Calculated properties

the gas-phase dissociative electron attachment e⁻ + MoS → Mo + S⁻ / r²SCAN-D4//ωB97X-D3(BJ) (remark: not checked against measurements) / 0 K thermochemical limit for the reaction: 1.70 eV
the gas-phase dissociative ionization e⁻ + PH(NHMe)2 → PH(NHMe) + NHMe⁺ (rearranged) + 2 e⁻ / ωB97M-V//ωB97X-D3(BJ) (remark: not checked against measurements) / 0 K thermochemical limit for the reaction: 9.10 eV
gas-phase dissociative ionization e⁻ + BCl3(NCMe) → BCl2(NCMe) + Cl⁺ + 2 e⁻, NCMe: acetonitrile / ωB97M-V//ωB97X-D3(BJ) (remark: not checked against measurements) / 0 K thermochemical limit for the reaction: 16.67 eV
gas-phase ion-pair formation e⁻ + Al(acac)3 → Al(acac)2⁺ + acac⁻ + e⁻, acac: acetylacetonato / ωB97M-V//ωB97X-D3(BJ) (remark: not checked against measurements) / 0 K thermochemical limit for the reaction: 6.34 eV
gas-phase dissociative electron attachment e⁻ + ZnMe(OH) → Zn(OH)⁻ + CH3 / B2GP-PLYP-D3(BJ)//ωB97X-D3(BJ) (remark: not checked against measurements) / 0 K thermochemical limit for the reaction: 1.66 eV
Si(NH2)2 + F⁻ channel of DEA to gaseous SiF(NH2)2 / CCSD(T)//ωB97X-D3(BJ) (remark: not checked against measurements) / 0 K thermochemical limit for the reaction: 1.19 eV
gas-phase ion-pair formation e⁻ + triaz → (CH3)2CHNN⁻ (as loosely held pieces) + NiPr⁺ (rearranged) + e⁻, parent molecule: the neutral radical of the 1,3-diisopropyltriazenido ligand / PBE0-D3(BJ)//ωB97X-D3(BJ) (remark: not checked against measurements) / 0 K thermochemical limit for the reaction: 7.75 eV
the gas-phase dissociative electron attachment e⁻ + AlMe(NH3) → Al(NH3)⁻ (as loosely held pieces) + CH3 / r²SCAN-D4//ωB97X-D3(BJ) (remark: not checked against measurements) / 0 K thermochemical limit for the reaction: 2.48 eV